Computed values

## niobium tungsten oxide (NbW3O8) (space group R3m)
rVV10 results
density of states within about 0.4 eV of the Fermi level: 0.136 states/eV per atom
shear modulus (Hill average): 60.77 GPa
Young's modulus (Hill average): 153.6 GPa
elastic constant C11: 494.0 GPa
elastic constant C12: 160.7 GPa
elastic constant C13: 13.87 GPa